Computed values

| formula | case | method | remark | result |
|---|---|---|---|---|
| interstitial O near the Al2SiO5/GaN(0001) interface | 4.6 Å into the amorphous Al2SiO5 from interface 2, the N face, (000-1), of GaN against Al2SiO5, bonded to 2 Al + 1 O at charge 0, bonded to 2 Al at charge -2, Fermi level at the VBM of GaN, against O2 molecules | r²SCAN | one site in one model; its depth differs with its charge; not checked against measurements | E_form(q = -1) 1.58 eV |
| interstitial Si near the interface of HfO2/SiO2 on Si(001) | 2.6 Å into the amorphous SiO2 from interface 1, the upper (001) face of Si against SiO2, bonded to 2 O at charge +2, bonded to 1 O + 2 Si at charge -2, Fermi level at the VBM of Si, against Si | HISS | one site in one model; its depth differs with its charge; not checked against measurements | E_form(q = +2) 3.07 eV |
| interstitial C near the interface of Si4O5N2 on Si(001) | 0.7 Å into the Si from interface 2, bonded to 1 H + 3 Si at charge +2, bonded to 3 Si at charge -2, Fermi level at the VBM of Si, against graphite | HISS | one site in one model; includes a wider rearrangement of the stack; its rebonding leaves an atom further out short of a bond; not converged with the cell's size; not checked against measurements | E_form(q = -2) 5.59 eV |
| CH3CHCH adsorbed on Al/Cu-terminated θ-CuAl2 (101) slab | - | RPBE//rev-vdW-DF2 | the same calculation in rev-vdW-DF2 missed its lab check | E_f (vs. CH4(g), H2(g)) 3.27 eV |
| SiHI2 adsorbed on Ru/Si-terminated CsCl-type RuSi(110) precovered with 16.5 Ru per nm² | 0.97 nm² cell | RPBE//rev-vdW-DF2 | the same calculation in rev-vdW-DF2 missed its lab check on clean surfaces; the program warned about an electronic state; an adsorbed state may be short-lived | E_f [HI(g)/SiH4(g)/H2(g) reference] -1.79 eV; adsorption energy penalty vs. the clean surface (positive = weaker binding) 0.37 eV |
| one H sitting in an O vacancy of amorphous In-Ti oxide having In:Ti = 5:1 | mean over 3 sites with 4 In around the site, Fermi level at the conduction band minimum, against ½O2 and ½H2 | HSE06 | a learned potential made the glass; not checked against measurements; single trapped electrons weren't searched, and may be lower in hybrids | E_form, charge state +1 2.87 eV |
| CH3CH2O on Rh(111) at an initial Cp coverage of 1.9 nm⁻² | 1.57 nm² cell | optB88-vdW//rev-vdW-DF2 | the same calculation in rev-vdW-DF2 missed its lab check on clean surfaces | E_f [CH4(g)/H2O(g)/H2(g) reference] 1.24 eV |
| Zr(CH3C(CH2)CH3)CpCl2 adsorbed on Al-terminated D023-ZrAl3(110) | - | optB88-vdW//rev-vdW-DF2 | the same calculation in rev-vdW-DF2 missed its lab check; a bond is so stretched that an adsorbate may be little more than its pieces; some starts fell apart, so it may be short-lived | formation energy ΔEf with respect to solid zirconium and gaseous CH4, HCl and H2 3.13 eV |